Simulation summary

1. the reaction NH* → H* + N* on N-terminated ε-TaN(10-11): RPBE//rev-vdW-DF2 (remark: not checked against measurements) Δ_rE for separately adsorbed species -0.02 eV
2. NbN in P-6m2, #187, Ru diffusing by the vacancy mechanism, N-site species + V_N pair, chemical-potential range cut off by elemental precipitation or spontaneous vacancies, stability against other compounds not imposed: optB86b-vdW on r²SCAN geometries (remark: the same calculation in r2SCAN missed its lab check; may not be converged with the cell's size; a lower path may be missing; diffusion in real samples may be far faster) diffusion activation energy at the equilibrium vacancy concentration under Nb-rich conditions 3.38 eV, diffusion activation energy at the equilibrium vacancy concentration under N-rich conditions 6.05 eV
3. hydroxylated (-111) surface of monoclinic HfO2 with 2.3 terminal OH/nm² and 2.3 bridging OH/nm², band of the antisymmetric W-F stretch of F bonded to W (one mode per cell) at the reacting site after the step O-H* + WF6 → O-WF5* + HF, 1.3 nm² per periodic cell: rev-vdW-DF2 (remark: such values missed their lab check in r2SCAN+rVV10; the product may have lower forms) ω_harm 629 cm^-1
4. am-InGaZnO4, Zn atom (with a share of the trapped electrons; neighbours O at 1.94, 1.99 and 1.99 Å; nearest metal In at 2.58 Å; 2.2 Å from the defect) at an O vacancy holding one H (charge -1; as H on metal; the missing O was bonded to 1 In and 3 Zn; nearest metals In at 1.4 Å, Zn at 2.2 Å, Zn at 2.4 Å, Zn at 3.0 Å and In at 3.2 Å): DFT-r2SCAN (remark: such values missed their lab check; a learned potential made the glass; metals trap two of the electrons, and in HSE06 such forms are almost never as stable as charge +1; includes a lasting rearrangement of the glass) C_Q(⁶⁷Zn) 10.9 MHz, electric field gradient asymmetry parameter 0.45
5. w-AlN with 8.33% Y on the cation sublattice, ordered as complete columns parallel to c, Al44Y4N48 periodic cell, no epitaxial constraint, relaxed lattice: DFT-r2SCAN static k value perpendicular to the c-axis at fixed strain 8.57, static dielectric constant along c at fixed strain 9.92
6. bare Si(100), with buckled dimers (p(2×2)), N atom (bonded to H and 2 Si, and to Si of the surface) of intact adsorbed SiMe3(NHSiMe3), coverage 0.85 per nm²: HSE06 ΔSCF on r²SCAN+rVV10 geometries (remark: its lab check passed, but had no case like this; at best metastable, as a reacted form is lower) E_B(N 1s) (adsorbate-free surface E_vac = 0, calibrated to one experimental line) 404.57 eV
7. β-ZrF4 (-111) surface, reaction Zr* + 4 F* + 2 CH3OH(g) → Zr vacancy + ZrF2(OCH3)2(g) + 2 HF(g) at a top Zr atom (originally bonded to 6 F), 1.80 nm² slab cell: rev-vdW-DF2//r²SCAN+rVV10 (remark: r2SCAN+rVV10 missed its lab check on which materials etch) overall reaction energy per removed atom 2.79 eV
8. pristine Ru(0001), surface Ru atom (bonded to 9 Ru, and to C of the adsorbate; level with the adsorbate-free surface's top heavy atom; one of 3 alike) beside reacted ZnMe2 (split into CH3Zn (on Ru) and CH3 (on Ru)), surface coverage 0.99 nm⁻²: r²SCAN on r²SCAN+rVV10 geometries (remark: other products may be lower) ground-state partial charge on Ru from Bader analysis 0.07 e, final-state Bader charge of Ru, including the core-hole charge -0.22 e
9. the gas-phase dissociation SeO2(OH)⁻ → SeO(OH)⁻ + O: ωB97M-V//ωB97X-D3(BJ) (remark: not checked against measurements) ΔE_diss(0 K) 4.94 eV
10. gaseous SnCl3(NHMe): PBE0-D3(BJ) dipole moment 2.81 D, ε_HOMO -7.75 eV, theoretical E_LUMO − E_HOMO 5.37 eV, ZPVE 151.3 kJ/mol, S°(298 K) 425 J/(mol K), strongest IR band position (harmonic) 497 cm^-1
11. reaction 2 Ru(acac)3(g) + 15 H2(g) + 3 SiH4(g) → Ru2Si3(s) + 15 C2H4(g) + 12 H2O(g), acac: acetylacetonate: optB88-vdW//rev-vdW-DF2 (remark: this method missed its lab check, putting depositions too far uphill) ΔE_rxn (electronic) -1.21 eV, reaction free energy at 200 °C with each gas at 1 bar -6.22 eV, reaction free energy at 300 °C with each gas at 1 bar -7.74 eV, reaction free energy at 400 °C with each gas at 1 bar -9.18 eV
12. SiO2/strained-Si0.75Ge0.25(001) (in-plane lattice constant of Si), Ge atom (bonded to 3 Si at 2.43 to 2.65 Å and 1 Ge at 2.46 Å; 2.0 Å from the defect's centre; 5.8 Å into the Si0.75Ge0.25 from the interface) at a Si vacancy (charge -1; spin moment 1 μB; 4.8 Å into the Si0.75Ge0.25 from the interface) in a stack: PBEsol ΔSCF on HSE06 geometries (remark: atoms' shifts narrowly missed their lab check; one small model of the interface; the alloy is an ordered stand-in) core-hole relaxation part of the Ge 2p chemical shift with respect to the mean line inside the defect-free Si0.75Ge0.25 -0.17 eV
13. clean (10-10)-oriented GaN with a lone indium atom in the closest of the like top-layer sites not bonded to the reaction site, reaction NH3(g) → NH2* + H* (dissociative adsorption; NH2 goes to the Ga atom and H to the N atom) at two bonded surface atoms (bare Ga and bare N), in-plane supercell area 1.32 nm²: RPBE//r²SCAN+rVV10 (remark: r2SCAN+rVV10 missed its lab check on barriers; the adsorbed state is at another site) energy barrier measured from the adsorbed state 0.88 eV
14. wurtzite Al0.67Sc0.33N(0001) sandwiched between short-circuited B-terminated TiB2(0001) electrodes, 8 cation planes thick, ordered alloy with zigzag chains of the rarer cation, AlB2-type TiB2 strained to fit the film, abrupt single-domain model, planes counted from the interface that the polarization points away from: r²SCAN+rVV10 (remark: not checked against measurements; the electrode is strained by up to 6.8%; an electrode reconstructed) out-of-plane polar off-centering of cations relative to anions in cation plane 1 0.48 Å, out-of-plane polar off-centering of cations relative to anions in cation plane 2 0.54 Å, out-of-plane polar off-centering of cations relative to anions in cation plane 3 0.55 Å, out-of-plane polar off-centering of cations relative to anions in cation plane 4 0.55 Å, out-of-plane polar off-centering of cations relative to anions in cation plane 5 0.55 Å, out-of-plane polar off-centering of cations relative to anions in cation plane 6 0.54 Å
15. RhSi in Pnma, #62, Cl substituting for Si (Cl_Si): r²SCAN + defect scattering theory (remark: not checked against measurements; only the initial slope, as a whole at.% may add far less) Tr(Δρ_0)/(3c) (c → 0) 248 μΩ cm per at.%, residual resistivity increase per at.% of defects along [100], dilute limit 530 μΩ cm per at.%, dρ_0,b/dc (c → 0) 57.2 μΩ cm per at.%, c-axis residual resistivity per atomic percent in the dilute limit 158 μΩ cm per at.%
16. bare β-Si3N4(0001), Cl atom (in ClH2Si; bonded to Si, and to Si of the surface) of reacted SiH2Cl2 (split into ClH2Si (on N and Si) and Cl (on Si)), coverage 0.67 per nm²: r²SCAN ΔSCF on r²SCAN+rVV10 geometries (remark: its lab check passed, but had no case like this; the surface is metastable, as it has a lower form; other products may be lower) E_B(Cl 2p3/2) (adsorbate-free surface E_vac = 0, calibrated to one experimental line) 206.56 eV